formula & symmetry & theory & electron mass within layers [m_e] & electron density of states mass [m_e] & effective density of conduction states at 300 K [per cm³] & distance to the next conduction band [eV] & hole mass [m_e] & hole mass within layers [m_e] \\
\hline
monoclinic TiOS & #11 & r2SCAN+rVV10 & 1.5 & 5.1 & 2.9e+20 & 0.23 & 0.46 & 0.31 \\